First-principles data

Sn replacing Al in AlN (charge 0, spin 1/2, about Cs symmetry, nucleus: Al with 4 N at 1.88 to 1.89 Å, 3.06 Å from the atom with the most spin, mean of 2 alike) was studied in hybrid DFT (HSE06) (remark: this charge is never the stable one; the isotropic part lacks core polarization), where its smallest-magnitude principal component of A(²⁷Al) equals -7.49 MHz, its ²⁷Al principal hyperfine constant Aii (middle in magnitude) equals -8.06 MHz and its largest-magnitude principal component of A(²⁷Al) equals -8.54 MHz. Within DFT (r2SCAN), α-Ga2O3 (R-3c) with W on 3.12% of the Ga sites (1.3×10²¹ cm⁻³) (periodic array of neutral dopants, at the undoped r2SCAN lattice, site symmetry 3, no spin-orbit coupling) (remark: not checked against measurements) is found to have a W d-band center (minority spin, in the conduction band) relative to the valence band maximum of 6.11 eV, a lowest energy of the minority-spin W d-like level lying in the conduction band, measured from the valence-band maximum of 6.03 eV, an E_top of the minority-spin W d conduction-band level − E_VBM of 6.21 eV, an electron filling of the minority-spin tungsten d level within the conduction band of 0.0 % and a percentage of the minority-spin W d level in the conduction band residing on the W atom of 68 %. Within rev-vdW-DF2 on r2SCAN+rVV10 geometries, the reaction Si-O + H2 → Si-H + H-O of one molecule with one Si-O bond in amorphous Zn2SiO4 (at one 1.62 Å bond picked for a low transition state, with the attacked Si bonded to 4 O, and the leaving O to 1 Si and 2 Zn at angles of 120° and 141° to the bond) (remark: not checked against measurements; a learned potential made the glass; the search is unsure in glasses with a metal) is found to have an initial-state energy (molecule next to the bond) referenced to the free gas and the bare glass of 0.59 eV. a V_N–Cl complex near the Al2O3/Al0.25Ga0.75N(0001) interface (at a depth of 1.5 Å in Al0.25Ga0.75N, measured from interface 1 between its Ga face (0001) and Al2O3) was studied in HISS (remark: one site in one model; the same calculation in HSE06 missed its lab check), where its (+2/0) charge transition level above the VBM of Al0.25Ga0.75N equals 3.97 eV. Within r2SCAN-D4/SMD//B3LYP-D4, the aqueous reaction S(O)2(OH)(OOH) + GeH(OH)(GeH3)2 → H2SO4 + GeH(OH)(GeH3)(OGeH3) (undissociated molecules at 1 mol/L in pure water, no explicit solvent) (remark: checked against only a few measurements) is found to have a free-energy change ΔG from reactants to products at 25 °C of -375.3 kJ/mol. Ge on Ga's site with added H near the interface of Al2O3 on cation-terminated In0.5Ga0.5As(001) (3.6 Å into In0.5Ga0.5As from interface 1 (cation-terminated top (001) face of In0.5Ga0.5As, in contact with Al2O3)) was studied in HISS (remark: one site in one model; shallow levels aren't counted; the passivant doesn't stay bonded at the defect; includes a wider rearrangement of the stack), where its charge state with minimum formation energy at the In0.5Ga0.5As VBM equals 2 e and its stable charge state at the CBM of In0.5Ga0.5As equals 0.00 e. (0001) cleavage with Ga replacing Ru atoms at the fracture plane in Ru [P63/mmc] (gallium sheet concentration 3.95/nm², equivalent to 1 in every 4 primitive planar cells, neutral supercell, split at an interlayer distance of 2.13 Å) was studied in DFT (r2SCAN) (remark: r2SCAN probably overstates the clean faces' magnetism), where its rigid decohesion energy at an opening of 2.2 Å equals 4.586 J m⁻² and its decohesion energy for complete rigid separation equals 5.013 J m⁻². Ta substituting for W at the (112)[1-10] symmetric tilt grain boundary in C11b WSi2 (one solute atom per 0.82 nm²) was studied in DFT (r2SCAN) (remark: not checked against measurements), where its free-surface minus interface segregation energy per solute atom (Rice-Wang, negative = embrittling), with the most stable site on either fracture surface equals 0.46 eV, its change in ideal work of separation per area, solute in its most stable free-surface site on either side equals 0.09 J m⁻² and its E_seg^FS (substitutional in bulk WSi2 → lowest-energy site on either fracture surface, negative = bound) equals -0.20 eV. Within r2SCAN+rVV10, the band of the antisymmetric Ge-O stretch of OH bonded to Ge (one mode per cell) at the reacting site after the step Ge-O-H* + HfCl4 → Ge-O-HfCl3* + HCl (earlier: GeCl4 binds at O-H and loses Cl as HCl, then H2O replaces the grafted group's Cl with OH, releasing HCl (three times)) on α-cristobalite SiO2(101) with 4.9 single silanols per nm² (1.6 nm² cell) (remark: not checked against measurements; the product may have lower forms) is found to have an absolute IR intensity A per cell (E-field perpendicular to the surface) of 16 km/mol. Sn replacing Y in bixbyite Y2O3 (Y site in a shell of 6 O, mean radius 2.28 Å, charge states -2 and -3 with net moments of 1 μB and 0 μB respectively) was studied in HISS (remark: one charge is never the lowest (negative U); the host also self-traps holes; such values missed their lab check), where its vertical PL energy, valence band hole captured by the defect at q = -3 equals 5.04 eV. Within hybrid DFT (HSE06), Re on Mg's site in MgO [Fm-3m] (in its lowest form at each charge) (remark: the supercell may bias an open shell's anisotropy; not checked against measurements) is found to have a minimum principal component of the elastic dipole tensor, charge state +1, Fermi level at the valence band maximum (positive for expansion) of 2.5 eV, an intermediate principal double-force moment of the defect (elastic dipole, positive = expansive), charge +1, Fermi level at the top of the valence band of 4.2 eV and a most positive principal value of the elastic dipole tensor for charge state +1, Fermi level pinned at the VBM (positive for an expansive defect) of 4.2 eV. An O atom (bonded to 1 In, 1 Ga and 1 Zn at 1.82 to 2.16 Å) in amorphous oxide with a metal composition of In:Ga:Zn = 3:2:1 (pristine structure from quench run 4) was studied in r2SCAN with semicore states (remark: such values missed their lab check; a learned potential made the glass), where its ¹⁷O quadrupole coupling C_Q (eQV_zz/h) equals 4.71 MHz. one adsorbed Sn atom on an Hf(0001) substrate was studied in DFT (PBEsol), where its nearest Hf neighbor distance in the transition-state geometry of the most favorable hop equals 2.88 Å, its height above the topmost atom of the clean surface at the saddle point of the lowest-barrier hop equals 2.29 Å and its magnitude of the Hirshfeld atomic spin population N↑ − N↓ of the adatom at the easiest hop's saddle point equals 0.00 Bohr magnetons. an individual gold atom adsorbed on the (111) surface of copper under an equibiaxial compressive strain of 3% was studied in transition-state theory on r2SCAN+rVV10 (remark: not checked against measurements; only a scale, as the barrier is under 3 kT), where its hopping rate per path in the easiest direction at 25 °C equals 2.3e+11 s⁻¹, its hopping rate per path in the easiest direction at 100 °C equals 3.2e+11 s⁻¹, its hopping rate per path in the easiest direction at 250 °C equals 4.5e+11 s⁻¹ and its hopping rate per path in the easiest direction at 400 °C equals 5.5e+11 s⁻¹. The reaction BH3 → BH2* + H* (dissociative adsorption) on bare Co(0001) (0.84 nm² cell) was studied in rev-vdW-DF2//r2SCAN+rVV10 (remark: r2SCAN+rVV10 missed its lab check on barriers), where its Ea from the adsorbed state equals 0.30 eV, its ETS relative to separated reactants equals -1.98 eV and its activation energy for the back reaction equals 0.22 eV. an orthorhombic (Pca2_1) Hf0.5Zr0.5O2(001) ferroelectric capacitor with W(110) electrodes at zero bias (single-domain ordered alloy film of 8 cation planes, atomically sharp contacts to bcc tungsten strained to match it, P with respect to cubic fluorite, 1/2 additional fluorine per outermost cation at the upper contact, polarized toward that contact) was studied in RPBE on r2SCAN+rVV10 geometries (remark: not checked against measurements), where its top-contact Schottky barrier for electrons minus that of the stoichiometric contact equals 0.13 eV. Within rev-vdW-DF2, Mg_6 cluster supported on a MoSe2 monolayer (lowest-energy structure found, unreacted with the surface) (remark: the same calculation in r2SCAN+rVV10 missed its lab check; a larger cell may hold a lower, longer shape; rests on an intact structure that is metastable against reacting with the surface) is found to have a binding energy per atom relative to isolated adatoms (positive = bound) of 0.32 eV, an energy cost of splitting off one atom as an isolated adatom of 0.35 eV, a formation energy per metal atom (reference: bulk metal) of 0.70 eV, an energy released per atom on forming the adsorbed cluster from free gas-phase atoms (positive if exothermic) of 0.68 eV, an energy cost of dividing into two surface-bound clusters with 4 and 2 atoms of 0.60 eV and an energy cost of dividing into two surface-bound clusters with 3 and 3 atoms of 0.46 eV. Within DFT (r2SCAN), an O atom (bonded to 2 Ga and 1 Zn; 3.84 Å from the defect) at interstitial H (charge +1; as a hydroxyl; nearest metals Zn at 2.3 Å, Zn at 2.4 Å, Ga at 2.5 Å, Zn at 2.8 Å and Zn at 3.0 Å) in amorphous Ga-Zn oxide (Ga:Zn = 1:2) (remark: such values missed their lab check; a learned potential made the glass) is found to have a ¹⁷O quadrupole coupling C_Q (eQV_zz/h) of 5.16 MHz and an asymmetry ηQ of the quadrupole coupling tensor of 0.29. An O atom (of a hydroxyl; neighbours Ga at 1.85 Å (which has 4 O), In at 2.22 Å (6 O); H at 0.969 Å; 0.97 Å from the defect) at interstitial H (charge +1; as a hydroxyl; nearest metals Ga at 2.5 Å, In at 2.7 Å, Ga at 2.8 Å, In at 3.1 Å and Ga at 3.2 Å) in amorphous In-Ga-Zn oxide (In:Ga:Zn = 1:4:1) (1 eV broadening, energy scale calibrated to ZnO's measured peak) was studied in r2SCAN with half a core hole (remark: not checked against measurements; a learned potential made the glass), where its height of the only peak in the O K-edge absorption cross-section equals 1.22 Mb. the fourth intermediate in the aqueous cleavage of the Si-N bond of Si(OSiH3)(NH2)2-NHSiH3 (a cluster model of silicon oxynitride) by H2F3⁻ (3 further explicit waters, etchant at 1 mol/L, associative path; at this point: adduct) was studied in ωB97M-V/SMD//B3LYP-D4, where its Wiberg bond index (WBI) for the Si-N bond to the departing group equals 0.48, its intrinsic atomic orbital partial charge on the central silicon atom equals 1.84 e and its partial charge on the leaving nitrogen from intrinsic atomic orbital analysis equals -0.97 e. the aqueous cleavage of the Ge-Si bond of GeH2(SiH3)-SiH3 (a cluster model of SiGe) by OH⁻ (1 further explicit water, etchant at 1 mol/L, direct path with no adduct) was studied in DLPNO-CCSD(T)/CBS//B3LYP-D4 plus ωB97M-V/SMD solvation (remark: this method missed its lab check; with so few waters the barrier may be far off; ωB97M-V's barriers for Ge and SiGe are far above those from measured etch rates), where its ΔG‡(25 °C, largest rise from reactants or any earlier minimum) equals 101.8 kJ/mol and its log10 of the Eyring rate constant per bond (s⁻¹) at 25 °C and 1 M etchant equals -5.0. Within transition-state theory with Eckart tunneling on PW6B95-D3(BJ)//ωB97X-D3(BJ), Pt(acac)2 + Cl → Pt(CH3C(O)CHC(CH2)O)(acac) + HCl in the gas phase (acac: acetylacetonate) (remark: not checked against measurements) is found to have a log10 of the bimolecular rate constant in cm³/(molecule·s) at 100 °C (high-pressure limit) of -9.4, a log10 of the bimolecular rate constant in cm³/(molecule·s) at 200 °C (high-pressure limit) of -9.5, a log10 of the bimolecular rate constant in cm³/(molecule·s) at 300 °C (high-pressure limit) of -9.6 and a log10 of the bimolecular rate constant in cm³/(molecule·s) at 400 °C (high-pressure limit) of -9.7. An O atom (bonded to 3 In and 1 Zn; 2.67 Å from the defect) at interstitial H (charge -1; as H on metal; nearest metals In at 1.8 Å, Zn at 2.2 Å, Zn at 2.5 Å, In at 2.7 Å and In at 3.0 Å) in amorphous InZnO_x (In/Zn = 2/1) was studied in DFT (r2SCAN) (remark: such values missed their lab check; a learned potential made the glass; usually not the lowest form at this charge; includes a lasting rearrangement of the glass), where its ¹⁷O quadrupole coupling C_Q (eQV_zz/h) equals 2.58 MHz and its asymmetry ηQ of the quadrupole coupling tensor equals 0.44. Within PBE0-D3(BJ)//ωB97X-D3(BJ), the gas-phase dissociative ionization e⁻ + As(NH2)(NHtBu)2 → As(NH2)(NHtBu)⁺ + NHtBu + 2 e⁻ (remark: not checked against measurements) is found to have a reaction threshold energy from thermochemistry at 0 K of 8.56 eV. Within r2SCAN+rVV10, a short-circuited TiN(111)/Hf0.5Zr0.5O2(001)/TiN(111) capacitor with a polar Pca2_1 film and Ti-terminated electrodes (8 cation planes thick, ordered alloy, rock-salt TiN strained to fit the film, abrupt single-domain model, polarization counted from cubic fluorite, with La in place of all the outermost cations and 1/2 O removed for each outermost cation at its top interface, polarized away from the top interface, planes counted from the interface that the polarization points away from) (remark: not checked against measurements; the film became distorted at an interface) is found to have a mean QTAIM charge of the cations in cation plane 1 of 1.92 e, a mean QTAIM charge of the cations in cation plane 2 of 2.64 e, a mean QTAIM charge of the cations in cation plane 3 of 2.67 e, a mean QTAIM charge of the cations in cation plane 4 of 2.67 e, a mean QTAIM charge of the cations in cation plane 5 of 2.67 e and a mean QTAIM charge of the cations in cation plane 6 of 2.64 e. Within rev-vdW-DF2, Zn_4 on clean GaN(10-10) (lowest-energy structure found, unreacted with the surface) (remark: the same calculation in r2SCAN+rVV10 missed its lab check) is found to have a binding energy per atom relative to isolated adatoms (positive = bound) of 0.07 eV, an energy cost of splitting off one atom as an isolated adatom of 0.19 eV, a formation energy per metal atom (reference: bulk metal) of 0.19 eV, an energy released per atom on forming the adsorbed cluster from free gas-phase atoms (positive if exothermic) of 0.92 eV and an energy cost of dividing into two surface-bound clusters with 2 and 2 atoms of 0.42 eV. Within DD-PBE0 on HSE06 geometries, Ga on Zr's site next to a vacancy of O in monoclinic ZrO2 [P21/c] (charge -2, spin 1/2, on the O site with 3 Zr at a mean 2.09 Å, about C1 symmetry, nucleus: Zr with 6 O at 2.11 to 2.26 Å, with the most spin) is found to have a Voronoi spin population of the atom of 0.422 electrons. Within r2SCAN+rVV10, 2L In2S3 (α-In2Se3 type, fourfold sides outward, AbBcA BaCcB) (with -2% biaxial strain applied, stacking notation starts at the bottom, capitals mark anions) (remark: not checked against measurements; a layer's own planes slip at some shifts, so it may keep its form only by symmetry) is found to have a valence-band maximum (VBM) aligned to the vacuum above the slab (at a fraction 0.17 of the Γ→M line) of -5.592 eV, a VBM weight on layer 1 from the bottom of 50 %, a VBM weight on layer 2 from the bottom of 50 %, an E_CBM(Γ) − E_vac (top side) of -4.056 eV, a projected weight of the lowest-energy conduction band state on layer 1 from the bottom of 51 % and a projected weight of the lowest-energy conduction band state on layer 2 from the bottom of 49 %. the transformation of H3PO4 + Cd(OH)(SH)(H2O)2 into P(O)(OH)2(OCd(OH)(H2O)2) + H2S with H2O as the solvent (undissociated solutes at 1 mol L⁻¹ in pure water, no explicit solvent molecules) was studied in PBE0-D3(BJ)/SMD//B3LYP-D4 (remark: checked against only a few measurements), where its free-energy change ΔG from reactants to products at 25 °C equals -5.1 kJ/mol. In on Sb's site in BiSbTe3 [P2/m] (an ordered alloy, in the growth that favours it most, with chemical potentials relative to the elements of -1.02 eV for In and -0.31 eV for Sb) was studied in r2SCAN+rVV10 with HSE06 band edges (remark: an unsure finite-size correction; not checked against measurements), where its charge-state 0 formation energy (EF at the VB maximum) equals 0.17 eV and its formation energy ΔEf with the Fermi level at the center of the bandgap equals 0.17 eV. Within harmonic transition-state theory on rev-vdW-DF2, the reaction Ir(EtCp)(chd)* → Ir(cyclo[C(CHCH3)CHCHCHCH])(chd)* + H* on Ir(211) precovered with 5.5 H per nm² (1.82 nm² cell, chd: 1,3-cyclohexadiene) (remark: this method missed its lab check on clean surfaces' barriers; an adsorbate's ring lies on the surface, and has nearly left its metal; may be too fast, as any rise to the separated fragments isn't counted) is found to have a log10 k_fwd (s⁻¹) at 200 °C of 5.9, a log10 k_fwd (s⁻¹) at 300 °C of 7.0 and a log10 k_fwd (s⁻¹) at 400 °C of 7.9. Within rev-vdW-DF2, the reaction Ni(dmap)2* → Ni(CH3N(CH3)CH2C(CH3)O)(dmap)* + H* on Al/Ni-terminated NiAl(110) precovered with 21.9 Ni per nm² (1.64 nm² cell, dmap: 1-dimethylamino-2-propoxide) (remark: this method missed its lab check on clean surfaces' barriers; the clean surface was searched harder than the layer; it binds differently on the clean surface) is found to have an ETS(covered) − ETS(clean), both relative to the gas phase of -1.24 eV.